Q: What does r2SCAN+U give for Cr2BiSbO8 (Cmmm)?
A: The electron mass parallel to the a-axis is 0.50 m0, the electron effective mass along [010] is 0.74 m0 and the electron effective mass along [001] is 0.94 m0.

Q: What does HSE06 give for CoTlFr2F6 (Immm)?
A: The maximum absolute local magnetic moment on Co (atomic-sphere integration) is 3.20 μB and the maximum absolute local magnetic moment on F (atomic-sphere integration) is 0.10 μB.

Q: What does r2SCAN+rVV10 give for PtCuTe4 (P2/m)?
A: The D(E_F) is 0.49 per eV per atom.

Q: What does r²SCAN give for InMgSr2 (Fm-3m)?
A: The σ_abs/V for a small spherical nanoparticle in water at λ = 400–700 nm is 28 μm²/μm³ and the σ_abs/V for a small spherical nanoparticle in water at λ = 700–1350 nm is 7.8 μm²/μm³.

Task: estimate the r2SCAN+U shifted to the HSE06 gap result for V11AlSr2O22 (Amm2).
Answer: n (E ∥ a, λ = 589 nm) 2.22, refractive index n along [010] at λ = 589 nm 2.60 and n_c(589 nm) 1.76

Task: estimate the r²SCAN result for Ga3In4AuBa2 (P-4m2).
Answer: principal EFG component V_zz at the Ba site -3.32 ×10²¹ V/m², quadrupole asymmetry parameter for barium 0.53, magnitude of C_Q(Ba) 18.9 MHz and Ba NQR frequency ν_NQR (highest line) 9.90 MHz

Q: What does r2SCAN+rVV10 shifted to the HSE06 gap give for Rb3CeBi3S8 (R-3m)?
A: The refractive index perpendicular to the c axis at 589 nm is 2.79 and the n_c(589 nm) is 2.42.

Q: What does r2SCAN+U give for MoInO4 (Cmmm)?
A: The bulk modulus divided by modulus of rigidity is 2.37, the longitudinal sound velocity is 7.19 km s⁻¹, the transverse acoustic velocity is 3.74 km s⁻¹, the Debye sound velocity v_D is 4.18 km s⁻¹, the Θ_D is 543 K and the theoretical minimum κ_L is 1.6 W m⁻¹ K⁻¹.